We ran HSE06 on the F2Ge2O3(01-1) surface (space group P-1) (outermost layer F (out of OF2), subsurface a half-occupied layer of Ge, OF (out of OF2) and O, from the bulk band edges) and found that its valence band maximum below the vacuum level is 9.1 eV. When the diopside-type CaGe2MgO6(010) surface (outermost layer MgO2, subsurface CaO2, from the bulk band edges) is calculated with r2SCAN, the valence band maximum below the vacuum level is 6.7 eV. We ran r²SCAN+U on the 2H-BaMnO3(21-30) surface (space group P63/mmc) (outermost layer O, subsurface O, Ba and O, from the bulk band edges) and found that its valence band maximum below the vacuum level is 5.8 eV. When the (10-1) surface of PdAu2F8 (space group P21/c) (ending in F over AuF2 (out of AuF3), F (out of AuF3) and Pd, from the bulk band edges) is calculated with HSE06, the valence band maximum below the vacuum level is 9.3 eV. When the FHHgO(001) surface (space group P212121) (outermost layer OHF, subsurface Hg, from the bulk band edges) is calculated with HSE06, the valence band maximum below the vacuum level is 7.2 eV. We ran r2SCAN on the monoclinic O2Zr(001) surface (space group P21/c) (outermost layer O, subsurface O and Zr, from the bulk band edges) and found that its valence band maximum below the vacuum level is 7.5 eV. When the BeCa2O7Si2(110) surface (space group P-421m) (outermost layer Ca, subsurface 2 O, from the bulk band edges) is calculated with HSE06, the valence band maximum below the vacuum level is 6.8 eV. When the (010) surface of neighborite (F3MgNa) (outermost layer NaF, subsurface F, from the bulk band edges) is calculated with r2SCAN, the valence band maximum below the vacuum level is 8.1 eV. We ran HSE06 on the (311) surface of Ni2GeO4 (space group Fd-3m) (ending in half a plane of Ni over 4 O, from the bulk band edges) and found that its valence band maximum below the vacuum level is 7.3 eV. We ran r²SCAN+U on the low-temperature clinopyroxene CrLiO6Si2(100) surface (outermost layer a half-occupied layer of O, subsurface O, Si, Si, O, 2 O and LiCr, from the bulk band edges) and found that its valence band maximum below the vacuum level is 7.4 eV. We ran r2SCAN on the CNaNpO5(110) surface (space group Pmn21) (outermost layer Na, subsurface O, from the bulk band edges) and found that its valence band maximum below the vacuum level is 5.9 eV. We ran r2SCAN on the alpha-O6SrTa2(010) surface (outermost layer a half-occupied layer of SrO2, subsurface O, from the bulk band edges) and found that its valence band maximum below the vacuum level is 6.5 eV. We ran r2SCAN on the 2H-AlAuO2(10-10) surface (space group P63/mmc) (outermost layer AuO2, subsurface 2 Al, from the bulk band edges) and found that its valence band maximum below the vacuum level is 5.2 eV. We ran r2SCAN on the B10H4K4O19(100) surface (space group C2/c) (outermost layer H, subsurface a half-occupied layer of O, B, K, a half-occupied layer of O, O and O, from the bulk band edges) and found that its valence band maximum below the vacuum level is 5.6 eV. When the Ag2AlBS4(102) surface (space group I-4) (outermost layer S, subsurface Ag2AlBS, from the bulk band edges) is calculated with HSE06, the valence band maximum below the vacuum level is 6.6 eV. We ran HSE06 on the (001) surface of BaTiO3 (space group C2221) (ending in O (out of BaO3) over Ti, from the bulk band edges) and found that its valence band maximum below the vacuum level is 9.1 eV. When the thortveitite-type O7Sc2Si2(110) surface (outermost layer 2 O, subsurface Sc, from the bulk band edges) is calculated with r2SCAN, the valence band maximum below the vacuum level is 7.9 eV. We ran HSE06 on the As4BeSn2Zn(101) surface (space group I-42m) (outermost layer a half-occupied layer of Zn, subsurface As, from the bulk band edges) and found that its valence band maximum below the vacuum level is 5.0 eV. When the CaO11P4(001) surface (space group P21/c) (outermost layer a half-occupied layer of O, subsurface a half-occupied layer of O and 2 O, from the bulk band edges) is calculated with r2SCAN, the valence band maximum below the vacuum level is 8.9 eV. When the (100) surface of Sr3Ga3N5 (space group P-1) (ending in N over 2 Sr, from the bulk band edges) is calculated with r2SCAN, the valence band maximum below the vacuum level is 3.2 eV. We ran HSE06 on the (011) surface of Ag2SiO3 (space group P212121) (ending in half a plane of Ag over Ag, from the bulk band edges) and found that its valence band maximum below the vacuum level is 6.0 eV. When the Br4KTl(001) surface (space group Pnna) (outermost layer 2 Br, subsurface TlBr2, from the bulk band edges) is calculated with HSE06, the valence band maximum below the vacuum level is 7.8 eV. When the In4Se3(010) surface (space group Pnnm) (outermost layer InSe, subsurface In and Se, from the bulk band edges) is calculated with HSE06, the valence band maximum below the vacuum level is 4.8 eV. We ran r2SCAN on the (001) surface of AlRuO4 (space group P21/c) (ending in 2 O over AlRu, from the bulk band edges) and found that its valence band maximum below the vacuum level is 6.4 eV.